[DFT-r2SCAN] HfTiSn (space group P-62m): wavelength of the reflectance dip = 520 nm, reflectivity at the bottom of the spectral dip = 40 %